| Crystal | Space group | Case | Theory | Density of states within about 0.4 eV of the Fermi level [states/eV per atom] | Spin polarisation near the Fermi level [%] | Net spin moment of the cell [μB] | Largest spin moment on one atom [μB] |
|---|---|---|---|---|---|---|---|
| tetragonal MoCo8 | I4/mmm, tetragonal | N_i^× center, 27-atom cell | BLYP | 1.223 | -42.26 | 28.11 | 1.355 |